crystal, space group, case, method, remark, result
Mo-Pt-Ni compound MoPt6Ni5, -, "(001) slab, about 11 Å thick ({110} on the underlying tetragonal axes)", DFT-PBEsol, -, DOS within ~0.2 eV of EF 1.216 states/eV per atom; spin polarization P close to the Fermi level -33.07 %; largest local spin magnetic moment μ_spin 0.527 Bohr magnetons
MgV4GaC2, P-6m2, "(11-20) surface, 4.4 Å film", DFT (r2SCAN), -, avg. NN distance rNN 2.128 Å; height difference between the highest and lowest nuclei in the film 3.223 Å; shortest nearest-neighbor distance 1.892 Å
tetragonal Ag2Cs3Cl3Br2, I4/mmm, -, PET-OMAD-S (machine-learned potential), -, volume 35.3 Å^3/atom
orthorhombic manganese chromium tungsten oxide (MnCr2WO8), Cmmm, "(100) slab, 9.5 Å film", WC, not the ground state, DOS within ~0.2 eV of EF 0.439 states/eV per atom; spin polarization P close to the Fermi level 89.73 %; largest local spin magnetic moment μ_spin 4.094 Bohr magnetons
mitrofanovite Pt3Te4, R-3m, "Y substituting for Pt (next to 6 Te), 1 in 21", DFT-PBEsol, doubtful, substitution energy -0.42 eV
tetragonal cobalt distannide (101), I4/mcm, 10.2 Å film, r2SCAN+rVV10, -, vacuum work function 4.45 eV
Y8O3N, C222, -, DFT-PBEsol, -, volume 19.6 Å^3/atom
orthorhombic Ga3In2As4Sb, Imm2, -, hybrid DFT (HSE06), -, heat of formation -0.37 eV atom⁻¹